First-principles data

With r2SCAN+rVV10, we obtain for an otherwise bare amorphous Al2O3 slab carrying 14.4 adsorbed HCl per nm² (1.11 nm² supercell) (remark: a rebuilt layer, which a real surface needn't reach; from a provisional projection; one patch of a glass that a learned potential made) an initial-state average ICOHP of the back bonds to Al left unbroken, for surface O that gains 1 added H neighbours of -6.19 eV and a final-state average ICOHP of the unbroken back bonds to Al of surface O atoms having 1 added H neighbors of -5.47 eV.